Relaxed structures from a DFT study of an As vacancy near the interface of Al2O3 on cation-terminated In0.5Ga0.5As(001)

They can include metastable forms and reference structures, such as a clean host or a free molecule. Learned potentials proposed many of the starting structures, and made any amorphous part.

A periodic cell (Al58As47Ga28H2In28O98, charge -1), relaxed in HSE06:
261
Lattice="11.849 0 0 0 11.7451 0 0.4268 0.5867 31.418" pbc="T T T"
In 6.516 5.671 0.038
In 0.522 0.115 0.101
Ga 9.089 3.151 0.072
O 7.889 10.608 0.131
Ga 2.688 3.331 0.255
In 11.423 6.653 0.285
In 6.161 0.079 0.472
Ga 2.95 9.189 0.856
Ga 8.986 9.298 0.86
As 4.416 4.766 1.539
As 10.276 4.73 1.648
As 7.668 1.841 1.667
As 1.709 1.701 1.85
As 1.565 7.513 1.842
As 7.551 7.493 1.768
As 10.578 10.801 1.891
As 4.456 10.651 2.023
In 0.079 3.27 3.135
In 5.969 3.312 3.111
Ga 9.062 0.411 3.241
Ga 3.141 6.132 3.208
Ga 8.928 6.106 3.259
In 6.035 9 3.316
Ga 3.046 0.381 3.421
In 0.129 9.171 3.354
As 1.718 4.695 4.637
As 7.674 10.584 4.633
As 4.502 1.841 4.732
As 10.352 1.893 4.73
As 7.564 4.678 4.723
As 10.355 7.607 4.683
As 4.386 7.628 4.768
As 1.713 10.614 4.844
Ga 9.016 9.121 6.137
In 6.084 0.295 6.151
In 0.09 0.415 6.229
Ga 3.077 3.283 6.163
Ga 8.977 3.285 6.228
In 0.154 6.187 6.16
In 6.046 6.194 6.234
Ga 3.064 9.122 6.269
As 4.466 10.622 7.647
As 10.332 10.623 7.608
As 7.625 1.784 7.664
As 1.687 1.916 7.682
As 4.433 4.706 7.657
As 10.396 4.743 7.663
As 1.698 7.643 7.696
As 7.696 7.672 7.654
Ga 9 0.331 9.132
Ga 3.061 0.385 9.064
In 6.042 3.263 9.144
In 6.072 9.139 9.093
In 11.902 9.164 9.094
Ga 3.088 6.143 9.15
Ga 9.093 6.221 9.172
In 0.126 3.38 9.27
As 4.513 7.62 10.507
As 1.695 10.655 10.465
As 4.417 1.806 10.587
As 10.371 1.785 10.615
As 7.675 4.731 10.582
As 7.628 10.597 10.588
As 10.491 7.651 10.693
As 1.65 4.945 10.787
Ga 2.776 8.843 11.818
Ga 2.984 3.265 12.005
Ga 9.006 9.1 12.017
In 11.945 0.25 12.051
In 5.966 0.261 12.051
Ga 9.066 3.317 12.099
In 6.1 6.223 12.051
In 0.712 7.046 12.414
As 4.256 10.371 13.25
As 10.537 4.869 13.393
As 1.66 1.8 13.493
As 7.633 1.786 13.459
As 4.456 4.674 13.459
As 10.371 10.463 13.533
As 7.703 7.61 13.586
Ga 3.027 11.898 14.718
In 11.811 8.587 14.83
In 5.96 9.149 14.787
Ga 8.998 12.017 14.885
In 5.966 3.12 14.99
In 11.852 3.253 14.964
Ga 9.063 5.979 15.021
Ga 3.313 5.805 15.254
As 1.481 10.529 16.069
As 4.467 1.399 16.298
As 7.435 10.726 16.279
As 4.527 7.589 16.384
As 10.368 1.61 16.457
As 7.626 4.491 16.493
As 1.69 4.605 16.54
As 10.325 7.375 16.708
Ga 2.829 9.023 17.366
Ga 8.725 9.07 17.485
Ga 3.058 2.811 17.644
In 6.446 6.393 17.785
In 0.397 0.424 17.926
Ga 8.854 2.795 17.987
In 6.08 0.363 18.24
O 1.528 7.934 18.173
In 0.405 6.175 18.297
O 7.34 8.133 18.387
O 1.608 2.033 18.596
O 7.834 1.463 18.916
O 4.331 3.289 18.942
H 9.603 3.683 19.025
O 2.793 10.005 19.052
O 8.734 10.122 19.111
O 3.397 5.986 19.506
O 4.349 0.674 19.588
Al 1.365 8.95 19.579
O 0.718 4.583 19.748
Al 7.204 9.267 19.748
O 5.714 10.216 19.67
Al 4.591 4.796 19.778
O 6.084 5.785 19.78
O 11.522 9.305 19.844
O 11.633 11.732 19.876
Al 1.159 2.915 20.058
Al 10.189 10.595 20.098
Al 4.032 10.762 20.112
O 11.801 6.926 20.471
Al 4.393 2.215 20.569
Al 8.027 1.449 20.732
O 11.484 2.46 20.833
O 6.293 2.183 20.896
O 2.294 8.297 20.936
Al 3.118 6.784 20.977
O 9.589 0.454 21.091
O 2.612 2.908 21.08
Al 0.48 5.476 21.23
O 7.208 8.179 21.187
Al 6.215 6.678 21.34
Al 11.029 8.311 21.333
O 4.77 3.994 21.371
O 9.609 9.5 21.392
O 8.591 3.065 21.494
Al 11.452 0.78 21.558
O 3.191 10.609 21.772
Al 10.317 3.249 21.947
Al 6.735 3.663 21.898
O 7.373 11.916 21.922
O 2.142 5.636 21.974
O 4.571 6.905 21.97
O 4.329 1.172 22.168
O 10.98 4.881 22.221
O 6.956 5.414 22.346
O 1.257 0.906 22.369
Al 3.091 4.061 22.423
Al 2.178 9.231 22.449
O 9.915 7.364 22.467
Al 8.515 8.525 22.48
O 0.363 9.016 22.519
Al 6.011 1.073 22.604
Al 9.014 11.473 22.786
Al 2.885 12.095 22.804
O 10.9 11.412 22.974
O 11.024 2.346 23.292
O 6.556 2.675 23.347
Al 10.31 6.001 23.477
O 1.63 3.729 23.6
O 2.907 8.086 23.614
O 8.58 9.94 23.644
O 4.176 4.746 23.683
Al 1.031 2.049 23.767
Al 3.827 6.548 23.779
O 7.623 7.67 23.829
Al 11.832 10.206 23.792
O 8.888 1.127 23.949
Al 7.316 5.965 24.027
O 1.814 10.312 24.045
O 8.979 5.162 24.242
O 2.814 1.267 24.347
O 11.771 6.339 24.439
O 6.211 12.192 24.376
Al 7.382 1.753 24.573
Al 1.207 5.089 24.717
O 5.284 6.802 24.731
Al 10.328 1.694 24.926
Al 8.198 8.934 25.081
Al 2.42 8.96 25.074
O 12.109 1.444 25.231
Al 5.05 4.679 25.237
O 6.814 4.789 25.24
O 2.647 5.93 25.236
O 11.049 9.558 25.225
O 6.376 9.547 25.389
O 9.496 7.569 25.551
Al 8.551 4.144 25.728
Al 11.419 7.761 25.695
O 10.257 3.368 25.823
Al 3.716 1.474 25.868
Al 5.415 8.158 25.879
Al 6.114 11.231 25.867
O 7.87 2.511 26.024
O 4.628 3.051 25.962
O 1.263 8.309 26.198
O 3.744 8.754 26.198
O 9.774 0.511 26.301
O 1.054 4.305 26.307
O 4.614 11.834 26.538
O 8.616 9.71 26.669
Al 10.312 10.513 26.683
Al 0.769 1.052 26.83
O 4.535 5.379 26.901
Al 2.631 5.113 27.008
O 2.42 1.492 27.113
Al 11.451 3.669 27.108
O 11.151 6.576 27.059
Al 9.387 6.669 27.059
O 6.578 7.485 27.081
O 12.126 11.18 27.057
O 6.983 12.059 27.222
O 8.706 5.076 27.256
Al 8.48 1.316 27.389
Al 2.623 8.101 27.584
Al 4.856 3.685 27.73
O 11.585 2.067 27.878
O 1.935 6.463 27.972
Al 7.646 8.867 28.018
Al 5.598 6.356 28.129
O 3.108 3.82 28.2
O 10.843 9.469 28.199
O 4.178 7.579 28.406
O 6.072 9.723 28.427
Al 5.445 12.137 28.358
O 4.927 2.117 28.469
O 8.676 2.711 28.516
O 6.24 4.653 28.487
Al 12.127 6.221 28.454
O 8.876 7.495 28.463
Al 0.401 10.405 28.601
Al 3.099 1.963 28.748
Al 7.975 4.266 28.728
O 11.78 4.506 28.693
O 1.994 9.532 28.676
O 9.278 12.12 28.865
O 3.738 11.914 29.131
Al 10.684 1.35 29.262
Al 5.213 8.583 29.419
Al 10.003 8.504 29.451
O 8.462 9.552 29.484
O 11.463 7.213 29.683
O 11.828 11.741 29.734
O 6.191 7.135 29.752
Al 3.054 10.488 29.754
Al 8.099 11.202 29.79
O 6.534 12.048 29.844
O 1.738 2.13 29.914
Al 0.665 3.542 30.028
O 8.313 4.787 30.441
O 10.908 2.679 30.549
O 4.205 9.396 30.576
H 4.153 3.274 30.692
O 1.516 4.649 31.07
O 10.45 8.83 31.173
O 2.184 10.798 31.243

A periodic cell (Al58As47Ga28H2In28O98, charge -2, net moment 1 μB), relaxed in HSE06:
261
Lattice="11.849 0 0 0 11.7451 0 0.4268 0.5867 31.418" pbc="T T T"
In 6.514 5.677 0.043
In 0.521 0.116 0.111
Ga 9.088 3.156 0.075
O 7.888 10.609 0.131
Ga 2.691 3.333 0.262
In 11.418 6.656 0.288
In 6.162 0.082 0.477
Ga 2.95 9.193 0.861
Ga 8.985 9.3 0.866
As 4.418 4.767 1.543
As 7.67 1.845 1.669
As 10.278 4.729 1.652
As 1.563 7.517 1.843
As 7.552 7.495 1.775
As 1.711 1.705 1.854
As 10.578 10.802 1.896
As 4.458 10.653 2.028
In 5.974 3.317 3.124
In 0.081 3.267 3.154
Ga 3.139 6.134 3.214
Ga 9.067 0.416 3.25
Ga 8.933 6.11 3.269
In 6.038 9.003 3.331
Ga 3.048 0.386 3.431
In 0.131 9.175 3.366
As 1.722 4.696 4.645
As 7.682 10.588 4.638
As 4.505 1.845 4.741
As 10.36 1.886 4.746
As 7.572 4.679 4.731
As 10.361 7.608 4.691
As 4.384 7.626 4.77
As 1.715 10.62 4.852
In 6.092 0.299 6.163
Ga 3.084 3.29 6.183
Ga 8.992 3.29 6.248
In 0.158 6.185 6.181
In 6.048 6.194 6.245
Ga 9.023 9.127 6.153
In 0.096 0.408 6.267
Ga 3.06 9.119 6.279
As 4.469 10.618 7.642
As 10.354 10.596 7.639
As 7.64 1.781 7.67
As 1.687 1.933 7.703
As 4.443 4.71 7.673
As 10.394 4.757 7.683
As 1.698 7.647 7.71
As 7.698 7.675 7.651
Ga 9.02 0.326 9.143
Ga 3.066 0.38 9.063
In 6.082 9.142 9.096
In 6.06 3.263 9.16
Ga 3.094 6.156 9.172
Ga 9.115 6.268 9.211
In 11.868 9.089 9.174
In 0.138 3.421 9.31
As 1.687 10.65 10.447
As 4.528 7.632 10.518
As 4.438 1.782 10.574
As 10.383 1.797 10.62
As 7.689 4.74 10.582
As 7.653 10.583 10.587
As 1.682 4.974 10.833
As 10.565 7.523 10.803
Ga 2.846 8.936 11.826
Ga 3.051 3.277 11.999
Ga 9.023 9.024 11.986
In 6.013 0.273 12.052
In 11.974 0.269 12.055
Ga 9.087 3.336 12.117
In 6.075 6.174 12.073
In 1.158 7.029 12.778
As 4.302 10.415 13.264
As 10.565 4.879 13.406
As 1.671 1.83 13.488
As 7.648 1.804 13.465
As 4.47 4.635 13.49
As 10.331 10.491 13.474
As 7.68 7.6 13.584
Ga 3.029 11.926 14.705
Ga 2.879 6.016 14.825
In 5.92 9.102 14.825
In 11.732 8.733 14.879
Ga 8.982 12.011 14.881
In 5.972 3.129 15.002
In 11.847 3.26 15.004
Ga 9.053 5.968 15.004
As 1.505 10.554 16.086
As 4.471 1.398 16.302
As 4.405 7.495 16.267
As 7.427 10.703 16.268
As 10.352 1.592 16.456
As 7.615 4.506 16.512
As 1.751 4.586 16.489
As 10.327 7.36 16.692
Ga 2.845 8.996 17.348
Ga 8.711 9.04 17.466
Ga 3.054 2.822 17.628
In 6.332 6.414 17.722
In 0.394 0.432 17.917
Ga 8.842 2.796 17.977
In 6.076 0.35 18.219
In 0.473 6.115 18.221
O 1.521 7.92 18.155
O 7.309 8.113 18.358
O 1.616 2.02 18.603
O 7.824 1.455 18.913
O 4.325 3.275 18.947
H 9.608 3.65 19.032
O 2.792 9.978 19.046
O 8.728 10.086 19.107
O 3.377 5.971 19.508
O 4.351 0.658 19.595
Al 1.356 8.92 19.565
O 0.719 4.574 19.746
Al 7.189 9.241 19.721
O 5.703 10.191 19.669
Al 4.584 4.789 19.768
O 6.063 5.792 19.757
O 11.519 9.3 19.84
O 11.625 11.722 19.868
Al 1.161 2.909 20.054
Al 10.183 10.578 20.082
Al 4.025 10.744 20.1
O 11.82 6.936 20.48
Al 4.388 2.206 20.557
Al 8.024 1.443 20.722
O 11.487 2.45 20.838
O 6.289 2.177 20.898
O 2.296 8.295 20.935
Al 3.114 6.779 20.975
O 9.585 0.448 21.085
O 2.61 2.902 21.085
Al 0.482 5.479 21.215
O 7.211 8.167 21.175
Al 6.211 6.671 21.316
Al 11.033 8.308 21.329
O 4.771 3.994 21.368
O 9.615 9.502 21.398
Al 11.451 0.763 21.536
O 8.59 3.059 21.491
O 3.187 10.61 21.772
Al 10.317 3.245 21.941
Al 6.73 3.66 21.888
O 7.372 11.917 21.924
O 2.143 5.633 21.98
O 4.571 6.904 21.966
O 4.326 1.178 22.171
O 10.983 4.878 22.209
O 6.959 5.413 22.331
O 1.25 0.9 22.369
Al 3.094 4.057 22.418
Al 2.175 9.232 22.442
O 9.912 7.361 22.465
Al 8.511 8.524 22.469
O 0.361 9.018 22.521
Al 6.009 1.078 22.593
Al 9.013 11.469 22.776
Al 2.883 12.098 22.797
O 10.899 11.417 22.974
O 11.018 2.365 23.305
O 6.556 2.679 23.344
Al 10.316 5.994 23.462
O 1.632 3.724 23.602
O 2.903 8.087 23.612
O 8.575 9.938 23.64
O 4.176 4.747 23.681
Al 1.02 2.049 23.759
Al 3.824 6.548 23.764
O 7.619 7.668 23.825
Al 11.83 10.209 23.789
O 8.889 1.121 23.949
Al 7.329 5.959 24.008
O 1.809 10.31 24.049
O 8.986 5.158 24.235
O 2.811 1.264 24.346
O 11.767 6.336 24.438
O 6.208 12.196 24.373
Al 7.383 1.753 24.564
Al 1.206 5.085 24.712
O 5.268 6.803 24.735
Al 10.325 1.696 24.923
Al 8.194 8.933 25.075
Al 2.415 8.958 25.071
O 12.106 1.443 25.229
Al 5.048 4.697 25.234
O 6.815 4.798 25.233
O 2.643 5.927 25.236
O 11.046 9.559 25.223
O 6.371 9.549 25.388
O 9.491 7.571 25.552
Al 8.548 4.146 25.726
Al 11.413 7.759 25.69
O 10.252 3.368 25.832
Al 3.716 1.48 25.862
Al 5.409 8.159 25.876
Al 6.113 11.236 25.862
O 7.867 2.513 26.016
O 4.625 3.061 25.959
O 1.258 8.307 26.197
O 3.738 8.757 26.199
O 9.772 0.513 26.304
O 1.05 4.306 26.306
O 4.615 11.841 26.536
O 8.612 9.712 26.664
Al 10.309 10.513 26.678
Al 0.769 1.052 26.826
O 4.532 5.385 26.904
Al 2.627 5.115 27.004
O 2.42 1.495 27.11
Al 11.451 3.668 27.109
O 11.146 6.577 27.059
Al 9.382 6.673 27.059
O 6.571 7.49 27.082
O 12.125 11.181 27.056
O 6.983 12.06 27.222
O 8.698 5.082 27.254
Al 8.478 1.322 27.386
Al 2.619 8.103 27.583
Al 4.852 3.689 27.727
O 11.587 2.065 27.878
O 1.931 6.465 27.971
Al 7.641 8.874 28.014
Al 5.592 6.362 28.132
O 3.104 3.823 28.198
O 10.84 9.472 28.197
O 4.173 7.584 28.409
O 6.067 9.728 28.426
Al 5.444 12.14 28.356
O 4.925 2.12 28.465
O 8.66 2.717 28.511
O 6.234 4.658 28.488
Al 12.123 6.223 28.454
O 8.87 7.5 28.462
Al 0.4 10.405 28.599
Al 3.097 1.966 28.746
Al 7.969 4.273 28.728
O 11.779 4.507 28.694
O 1.992 9.534 28.678
O 9.279 12.129 28.869
O 3.737 11.916 29.128
Al 10.693 1.347 29.265
Al 9.999 8.508 29.45
Al 5.21 8.588 29.42
O 8.46 9.56 29.477
O 11.459 7.215 29.682
O 11.831 11.738 29.735
O 6.188 7.14 29.754
Al 3.052 10.492 29.756
Al 8.099 11.209 29.791
O 6.533 12.053 29.845
O 1.735 2.129 29.91
Al 0.667 3.543 30.029
O 8.313 4.793 30.439
O 10.908 2.68 30.547
O 4.203 9.401 30.577
H 4.148 3.27 30.693
O 1.521 4.65 31.067
O 10.445 8.833 31.171
O 2.186 10.803 31.246

A periodic cell (Al58As47Ga28H2In28O98, charge -3), relaxed in HSE06:
261
Lattice="11.849 0 0 0 11.7451 0 0.4268 0.5867 31.418" pbc="T T T"
In 6.498 5.667 0.048
In 0.503 0.118 0.115
Ga 9.069 3.148 0.074
O 7.853 10.601 0.129
Ga 2.673 3.331 0.268
In 11.391 6.64 0.286
In 6.128 0.077 0.469
Ga 2.924 9.193 0.864
Ga 8.95 9.29 0.858
As 4.383 4.768 1.537
As 7.634 1.84 1.655
As 10.239 4.726 1.654
As 1.522 7.514 1.827
As 7.513 7.494 1.773
As 1.676 1.708 1.858
As 10.541 10.792 1.886
As 4.426 10.658 2.028
In 5.926 3.299 3.113
Ga 9.016 0.399 3.235
In 11.882 3.26 3.156
Ga 3.078 6.127 3.2
Ga 8.88 6.103 3.27
In 5.995 8.998 3.331
Ga 3.005 0.38 3.433
In 0.075 9.151 3.358
As 1.664 4.697 4.642
As 7.627 10.59 4.636
As 4.457 1.842 4.743
As 10.297 1.872 4.724
As 7.503 4.674 4.716
As 4.308 7.63 4.739
As 10.291 7.603 4.696
As 1.667 10.596 4.824
In 6.028 0.283 6.178
In 11.877 0.369 6.221
Ga 3.022 3.287 6.184
Ga 8.912 3.265 6.219
In 5.941 6.181 6.208
In 11.928 6.17 6.181
Ga 8.942 9.118 6.166
Ga 3.007 9.121 6.279
As 1.635 1.867 7.641
As 7.529 7.691 7.62
As 10.303 10.58 7.627
As 7.573 1.777 7.666
As 4.359 4.725 7.683
As 10.305 4.721 7.65
As 1.635 7.64 7.689
As 4.406 10.607 7.664
Ga 8.951 0.3 9.133
Ga 3.005 0.378 9.088
Ga 8.913 6.214 9.087
In 5.972 3.255 9.157
In 11.907 3.306 9.215
Ga 3.001 6.18 9.197
In 5.95 9.118 9.193
In 11.876 9.123 9.167
As 1.622 10.691 10.506
As 4.367 1.803 10.6
As 10.321 1.753 10.6
As 7.568 4.753 10.584
As 10.251 7.63 10.561
As 7.584 10.595 10.588
As 1.573 4.836 10.705
As 4.342 7.658 10.652
Ga 8.952 3.25 12.044
Ga 2.867 9.191 12.041
In 6.048 0.373 12.064
Ga 2.973 3.286 12.066
In 5.985 6.2 12.139
Ga 8.988 9.147 12.086
In 11.832 11.966 12.153
In 11.829 6.381 12.281
As 4.449 10.55 13.341
As 1.658 1.764 13.501
As 7.649 1.805 13.527
As 10.334 4.629 13.542
As 4.333 4.736 13.562
As 7.673 7.591 13.585
As 10.501 10.272 13.641
In 1.418 8.059 13.952
Ga 3.041 11.9 14.821
Ga 9.089 11.919 14.838
In 5.973 9.11 14.892
In 5.938 3.201 14.992
In 11.953 3.216 15.074
Ga 9.074 6.07 15.124
Ga 2.96 6.222 15.117
As 1.459 10.422 15.965
As 4.507 1.442 16.317
As 7.511 10.693 16.298
As 10.405 1.546 16.454
As 7.658 4.481 16.513
As 4.569 7.544 16.472
As 10.558 7.54 16.473
As 1.776 4.628 16.556
Ga 2.84 9.01 17.347
Ga 8.838 9.005 17.463
Ga 3.08 2.846 17.641
In 6.491 6.388 17.795
In 0.5 0.369 17.881
Ga 8.903 2.765 17.956
In 6.122 0.351 18.193
In 0.318 6.171 18.171
O 1.572 7.883 18.194
O 7.475 8.075 18.415
O 1.654 2.015 18.608
O 7.86 1.461 18.916
O 4.368 3.278 18.964
H 9.66 3.631 19.011
O 2.787 10.003 19.061
O 8.786 10.108 19.107
O 3.469 5.984 19.518
O 4.406 0.649 19.605
Al 1.383 8.903 19.576
O 0.735 4.597 19.734
Al 7.254 9.251 19.715
O 5.738 10.161 19.662
Al 4.65 4.789 19.781
O 6.151 5.76 19.812
O 11.551 9.312 19.863
O 11.661 11.735 19.854
Al 1.184 2.933 20.035
Al 10.225 10.594 20.075
Al 4.061 10.734 20.09
O 11.836 6.964 20.522
Al 4.417 2.208 20.55
Al 8.062 1.458 20.717
O 6.324 2.185 20.904
O 11.525 2.462 20.85
Al 3.157 6.789 20.968
O 2.334 8.302 20.953
O 9.625 0.471 21.089
O 2.633 2.915 21.08
Al 0.516 5.494 21.201
O 7.244 8.187 21.194
Al 6.252 6.687 21.341
O 4.806 3.996 21.386
Al 11.057 8.333 21.352
O 9.643 9.542 21.424
Al 11.491 0.765 21.511
O 8.621 3.076 21.494
O 3.224 10.621 21.786
Al 10.351 3.256 21.939
Al 6.757 3.676 21.887
O 7.41 11.928 21.924
O 2.18 5.645 21.977
O 4.606 6.921 21.983
O 4.355 1.201 22.175
O 11.013 4.892 22.206
O 1.276 0.91 22.373
Al 3.123 4.066 22.41
O 6.991 5.425 22.359
O 9.927 7.387 22.489
Al 8.531 8.547 22.481
O 0.391 9.036 22.541
Al 2.206 9.246 22.45
Al 6.042 1.097 22.576
Al 9.051 11.473 22.765
Al 2.914 12.119 22.79
O 10.933 11.441 22.983
O 11.04 2.403 23.326
O 6.59 2.693 23.345
Al 10.345 6.001 23.452
O 1.657 3.736 23.605
O 2.926 8.101 23.628
O 4.191 4.762 23.687
O 8.591 9.956 23.656
Al 1.034 2.064 23.755
Al 3.844 6.561 23.753
O 7.628 7.684 23.841
Al 11.859 10.231 23.8
O 8.918 1.123 23.951
Al 7.369 5.97 24.021
O 1.832 10.325 24.072
O 2.833 1.279 24.346
O 9.019 5.174 24.253
O 6.229 0.462 24.37
O 11.784 6.348 24.445
Al 7.411 1.757 24.554
Al 1.223 5.093 24.71
O 5.267 6.808 24.757
Al 10.347 1.706 24.921
Al 8.203 8.949 25.081
Al 2.428 8.968 25.081
O 12.126 1.45 25.232
Al 5.064 4.733 25.239
O 6.836 4.82 25.247
O 2.655 5.934 25.248
O 11.062 9.574 25.23
O 6.376 9.562 25.399
O 9.5 7.592 25.566
Al 8.563 4.152 25.733
Al 11.423 7.77 25.69
O 10.26 3.37 25.846
Al 3.729 1.504 25.859
Al 5.413 8.172 25.883
Al 6.124 11.254 25.857
O 7.876 2.519 26.014
O 4.635 3.087 25.965
O 1.269 8.316 26.207
O 3.746 8.772 26.217
O 9.787 0.524 26.313
O 1.057 4.315 26.309
O 4.628 11.864 26.538
O 8.617 9.727 26.672
Al 10.318 10.523 26.678
Al 0.784 1.061 26.828
O 4.539 5.403 26.917
Al 2.634 5.129 27.003
O 2.432 1.513 27.111
Al 11.463 3.674 27.111
O 11.154 6.586 27.061
Al 9.391 6.682 27.061
O 6.571 7.505 27.095
O 12.138 11.192 27.065
O 6.991 12.068 27.227
O 8.709 5.09 27.262
Al 8.484 1.333 27.384
Al 2.623 8.112 27.59
Al 4.856 3.706 27.728
O 11.598 2.072 27.885
O 1.936 6.472 27.98
Al 7.642 8.884 28.015
Al 5.592 6.375 28.141
O 3.108 3.838 28.205
O 10.845 9.48 28.202
Al 5.444 12.159 28.347
O 4.172 7.594 28.426
O 6.072 9.736 28.443
O 4.928 2.137 28.47
O 8.655 2.725 28.513
O 6.237 4.672 28.497
Al 12.128 6.229 28.454
O 8.871 7.507 28.464
Al 0.405 10.412 28.604
Al 3.1 1.985 28.75
Al 7.97 4.283 28.728
O 11.777 4.514 28.696
O 1.996 9.543 28.686
O 9.276 12.141 28.878
O 3.739 11.93 29.13
Al 10.694 1.35 29.263
Al 9.997 8.516 29.448
Al 5.212 8.598 29.432
O 8.465 9.572 29.474
O 11.459 7.222 29.68
O 11.825 11.74 29.741
O 6.186 7.148 29.765
Al 3.056 10.506 29.759
Al 8.087 11.218 29.785
O 6.524 12.067 29.838
O 1.73 2.135 29.909
Al 0.658 3.544 30.029
O 8.305 4.797 30.442
O 10.9 2.682 30.547
O 4.201 9.413 30.587
H 4.125 3.247 30.705
O 1.505 4.652 31.072
O 10.419 8.819 31.176
O 2.176 10.813 31.243
